crystal & system & functional & q$_{Bader}$ of the reacting H atom at the transition state [e] & q$_{Bader}$ of the reacting Hf atom at the transition state [e] \\
\hline
Ru(0001) (clean surface) & reaction [C2H2N3]H* + Hf(NMe2)4 → [C2H2N3]Hf(NMe2)3* + HNMe2 (Hf(NMe2)4 = tetrakis(dimethylamido)hafnium) at a full inhibitor layer of 1,2,4-triazole (bound by triazole → C2H3N3*; 3.8 per nm²), less one molecule per cell,, 1.57 nm² supercell & r²SCAN+rVV10 & 0.48 & 2.52 \\